{"formula": "a-InGaZnO4 at a low density of 5.24 g/cm³", "case": "O atom (bonded to 2 In and 2 Zn; 3.39 Å from the defect) at interstitial H (charge +1; as a hydroxyl; nearest metals Ga at 2.3 Å, Zn at 2.6 Å, In at 2.6 Å, Zn at 3.1 Å and Zn at 3.4 Å)", "xc": "r2SCAN", "remark": "such values missed their lab check; a learned potential made the glass", "¹⁷O QCC (C_Q) [MHz]": 1.83, "quadrupole asymmetry parameter η": 0.55}